Computed values

- orthorhombic WO3 (Pbcm, No. 57): r²SCAN energy above hull 0.0 meV/atom, cohesive energy 6.43 eV/atom, density 6.90 g/cm³, formation energy with spin-orbit coupling -2.294 eV/atom; vs expt.: WO3 (P21/c): cohesive energy 2439.8 kJ/mol (enthalpy of atomisation at 298.15 K), density 7.16 g/cm³ (crystalline, approximate); WO3 (yellow, P21/c): formation enthalpy -840 kJ/mol (298 K)
- monoclinic Sr2CrMoO6 (C2/m, No. 12): r2SCAN+U energy above hull 0.0 meV/atom, density 5.77 g/cm³
- rhombohedral TlNdS2 (R-3m, No. 166): r2SCAN+rVV10 (remark: 4f levels left out) energy above hull 0.0 meV/atom, density 6.20 g/cm³, formation energy with spin-orbit coupling -1.646 eV/atom
- BaTa2O6 (P-31m): r²SCAN energy above hull 17 meV/atom, cohesive energy 7.15 eV/atom, density 7.02 g/cm³, formation energy with spin-orbit coupling -3.263 eV/atom; vs expt.: BaTa2O6 (hexagonal, P6/mmm): density 7.65 g/cm³ (experimental density)